First-principles data

crystal & symmetry & system & theory & electron affinity [eV] \\
\hline
C$_{6}$H$_{18}$MnN$_{4}$Se$_{3}$Sn & P$\bar{1}$, No. 2 & (001) face, outermost layer H, subsurface 2 H, from the bulk band edges & r2SCAN+rVV10 & 2.24 \\
TaNiGa & F$\bar{4}$3m, No. 216 & (100) face, outermost layer TaGa, subsurface Ni, from the bulk band edges & HSE06 & 4.27 \\
Ba$_{2}$MgH$_{6}$ & P$\bar{3}$m1, No. 164 & (10$\bar{1}$0) face, outermost layer BaH, subsurface 2 H, from the bulk band edges & r2SCAN & -0.18 \\
Be2GeSiN4 & I-4 & (102) surface, ending in Be2GeSiN4 over Be2GeSiN4, from the bulk band edges & r2SCAN & 2.78 \\